DFT results

With DFT-PBEsol, we obtain for a Co_In center in zincblende indium monophosphide (F-43m, no. 216) (net charge: -1, number of unpaired electrons: 3) an onsite force constant Φ_ii of the cobalt atom along any direction of 10.0 eV/Å².